Computed values

DD-PBE0 on HSE06 geometries predicts that the H–Sr complex (Hᵢ–Sr_Hf) in HfZrO₄ (Pc, no. 7) (polar orthorhombic phase, Hf and Zr in alternate (001) planes, charge 0, spin 1/2, about C1 symmetry, nucleus: Zr with 7 O at 2.02 to 2.29 Å, 4.02 Å from the atom with the most spin) (remark: this charge is never the stable one; the isotropic part is numerically unsure by about 3 MHz; the isotropic part lacks core polarization) has an isotropic ⁹¹Zr hyperfine coupling a of -16.0 MHz.
PBEsol on HSE06 geometries gives the F–C complex (F_O–C_O) in monoclinic ZrO₂ (P2₁/c, no. 14) (charge 0, spin 1/2, on the O site with 4 Zr at a mean 2.21 Å and the O site with 3 Zr at a mean 2.09 Å, about C1 symmetry, nucleus: Zr with 5 O at 2.03 to 2.30 Å, 1 C at 2.20 Å and 1 F at 2.35 Å, 2.2 Å from the atom with the most spin) (remark: this charge is never the stable one; the isotropic part is numerically unsure by about 3 MHz; the isotropic part lacks core polarization) an isotropic ⁹¹Zr hyperfine coupling a of -28.1 MHz.